Calculated properties

Q: What does DFT-r2SCAN give for RaGdCuO5B in P4bm, No. 100?
A: The distance to the next valence band of its spin is 0.94 eV.

Q: What does r²SCAN shifted to the HSE06 gap give for TcBa2LiH6 in P-3m1, No. 164?
A: The refractive index at 589 nm (across c) is 2.57 and the refractive index at 589 nm (along c) is 2.31.

Task: estimate the DFT-r2SCAN result for AlYGeO5 in Pbam, No. 55.
Answer: electron mass (along c) 0.48 m_e, electron mass (along b) 0.53 m_e and electron mass (along a) 0.56 m_e

Task: estimate the DFT-r2SCAN result for Zr8Hf in P6/mmm, No. 191.
Answer: theoretical band gap with spin-orbit coupling 0.00 eV